compound & symmetry & theory & result \\
\hline
tetragonal yttrium gallium silicide YGa$_2$Si & P4/mmm, no. 123 & DFT-r2SCAN & ΔH$_f$ -0.41 eV per atom \\
hexagonal Ca-Rh-Zn compound CaRh$_2$Zn$_3$ & P6/mmm, no. 191 & DFT-r2SCAN & ε$_1$ at 633 nm -4.8; Im(ε) at 633 nm 15 \\